At the HSE06 with spin-orbit coupling level, orthorhombic Tl5Nb2S4Cl9 (Immm) shows a theoretical band gap of 2.41 eV.
At the r2SCAN+U level, orthorhombic Ni5HfO4(BO3)2 (Pbam) shows a theoretical band gap of 1.72 eV.
At the HSE level, monoclinic Mn2TaSe6 (C2/m) shows a theoretical band gap of 0.00 eV.
At the r²SCAN level, L12 Cu3Al (Pm-3m) shows a theoretical band gap of 0.00 eV.